DFT results

compound; case; theory; remark; s-orbital spin population in the atom's PAW sphere [electrons]; p-electron spin moment of the atom within its PAW sphere [electrons]; spin-up minus spin-down d occupation in the atom's PAW sphere [electrons]
a-InGaZnO4 cooled at a rate of 3 × 10¹² K/s; "In atom (neighbours O at 2.05, 2.07, 2.10 and 2.20 Å; nearest metal Ga at 2.98 Å; 2.12 Å from the defect) at an O vacancy (charge +1; the missing O was bonded to 2 In, 1 Ga and 1 Zn; nearest metals Ga at 1.6 Å, Zn at 2.0 Å, In at 2.1 Å, In at 2.5 Å and Zn at 3.3 Å)"; r2SCAN meta-GGA; "a learned potential made the glass; this form is never the stable one in HSE06"; 0.013; 0.025; 0.013